PbB₂GeO₆ (#148) (biaxial ε∥ = +1.5%, (0001) plane) was studied in PBE, where its E_strain equals 3.990 meV/atom and its direction-averaged in-plane stress σip (positive for tension) equals 3.757 GPa.
LaAgTa₂O₇ (#119) (-3% strain along the [110] axis, no transverse cell relaxation) was studied in PBEsol, where its E_strain equals 9.495 meV/atom and its uniaxial stress (tension positive) equals -7.130 GPa.
Within PBEsol, Zr₂GeSiS₂ (#115) (biaxial ε∥ = +0.8%, (001) plane) is found to have an E_strain of 1.964 meV/atom and a direction-averaged in-plane stress σip (positive for tension) of 2.324 GPa.
Sc₅N₄P (#12) (-1.5% strain along the [010] axis, no transverse cell relaxation) was studied in PET-OMAD-S (machine-learned potential), where its E_strain equals 2.878 meV/atom and its uniaxial stress (tension positive) equals -4.934 GPa.
Ge₃SiO₈ (#148) (biaxial ε∥ = -1%, (101̄0) plane) was studied in PET-MAD-S 1.6 (machine-learned potential), where its E_strain equals 3.192 meV/atom and its direction-averaged in-plane stress σip (positive for tension) equals -6.308 GPa.
Within MACE-MPA-0+D3(BJ) (machine-learned potential), SrSc₂HfO₆ (#44) (biaxial ε∥ = -0.75%, (001) plane) is found to have an E_strain of 0.959 meV/atom and a direction-averaged in-plane stress σip (positive for tension) of -1.625 GPa.
PdAuSn₈ (#21) (biaxial ε∥ = -1%, (001) plane) was studied in PET-OMAD-S (machine-learned potential), where its E_strain equals 1.457 meV/atom and its direction-averaged in-plane stress σip (positive for tension) equals -0.968 GPa.
HfSSe (#10) (+3% biaxial strain parallel to (100), zero out-of-plane strain) was studied in LDA, where its E_strain equals 17.50 meV/atom and its direction-averaged in-plane stress σip (positive for tension) equals 4.405 GPa.
Within bond-order (force field), zinc-blende GaAs (F-43m) (-1.5% biaxial strain in the (001) plane) is found to have an E_strain of 4.004 meV/atom and a direction-averaged in-plane stress σip (positive for tension) of -1.903 GPa.
Within PW91, Cs₅RbBr₆ (#10) (-1.6% uniaxial strain parallel to [100]) is found to have an E_strain of 0.691 meV/atom and a uniaxial stress (tension positive) of -0.352 GPa.
W₃MoO₁₂ (#99) (biaxial ε∥ = -1%, (001) plane) was studied in PET-OMat-S (machine-learned potential), where its E_strain equals 4.023 meV/atom and its direction-averaged in-plane stress σip (positive for tension) equals -4.509 GPa.
ScAl3O6 (P-3m1) (-2% biaxial strain in the (0001) plane) was studied in PBEsol, where its E_strain equals 11.65 meV/atom and its direction-averaged in-plane stress σip (positive for tension) equals -9.639 GPa.
Within MACE-MPA-0 (machine-learned potential), an atomically thin sheet of VHfS₂Se₂ (isotropic in-plane strain of +0.5%) is found to have an E_strain of 0.410 meV/atom and a mean normal membrane stress (tension positive) of 0.364 N/m.
Mg₃ZnSi₂O₈ (#166) (biaxial ε∥ = +2.4%, (0001) plane) was studied in rigid-ion Morse (force field), where its E_strain equals 11.96 meV/atom and its direction-averaged in-plane stress σip (positive for tension) equals 7.946 GPa.
CuAu-ordered Ga2AsP (P-4m2) (+2% biaxial strain in the (001) plane) was studied in rSCAN, where its E_strain equals 7.029 meV/atom and its direction-averaged in-plane stress σip (positive for tension) equals 2.575 GPa.
GeSiO4 (Cmmm) (+1.5% biaxial strain in the (001) plane) was studied in PBE, where its E_strain equals 4.456 meV/atom and its direction-averaged in-plane stress σip (positive for tension) equals 5.387 GPa.